Calculated properties

TiN/HfO<sub>2</sub> (2.75 nm)/SiO<sub>2</sub> (0.4 nm) gate stack with 2 Sc in the cap plane, 3 vacancies in the oxygen plane, 4 vacancies in the contact plane and 1 O in the second plane by drift-diffusion with the PBEsol/HSE06 barrier -> gate voltage at threshold 0.594 V, channel charge density 1.64 10¹²/cm²
HfN gate on 2.4 nm HfO<sub>2</sub> with a 0.7 nm SiO<sub>2</sub> interfacial layer and 3 N in the oxygen plane by VASP (PBE) -> gate voltage at threshold -0.415 V, effective workfunction 3.80 eV
TiC on 2.9 nm HfO2 and 0.4 nm SiO2, oxygen plane with 3 N, contact plane with 4 Ga, second plane with 2 B by our DFT code (PBE) -> gate voltage at threshold 0.498 V, decimal logarithm of the gate-oxide leakage current density -8.36 A/cm², channel charge density 3.03 10¹²/cm², effective workfunction 4.70 eV, work of separation W<sub>sep</sub> 4.28 J/m²
MoC on 2.2 nm HfO2 and 0.5 nm SiO2, oxygen plane with 1 C and 2 N by drift-diffusion with the PBEsol/HSE06 barrier -> gate voltage at threshold 0.309 V
WC on 2.8 nm HfO2 and 0.4 nm SiO2, cap plane with 1 Zr, oxygen plane with 1 N, contact plane with 2 Pt by our DFT code (LDA) -> gate voltage at threshold 0.202 V, decimal logarithm of the gate-oxide leakage current density -6.21 A/cm², channel charge density 8.35 10¹²/cm², effective workfunction 4.41 eV, work of separation W<sub>sep</sub> 5.08 J/m²